Calculated properties

## GaAs(100)-(2×2) with As–As dimers on top, one H per dimer, etch step *Ga + *AsH + HF(g) + H2O(g) → *Ga-F + *AsH-H + H2O(g) (HF splitting its H-F bond over Ga and AsH, with H2O as the proton's relay), A = 1.28 nm² per surface cell
r²SCAN+rVV10 results
gallium-fluorine distance in the transition-state geometry, for the bond that forms: 1.90 Å
oxygen-hydrogen distance in the transition-state geometry, for the bond that forms: 1.02 Å
arsenic-hydrogen distance in the transition-state geometry, for the bond that forms: 1.83 Å
F-H separation at the saddle point (bond broken in the reaction): 1.48 Å
O-H separation at the saddle point (bond broken in the reaction): 1.20 Å
lower bound on the imaginary frequency of the first-order saddle point: 543 cm⁻¹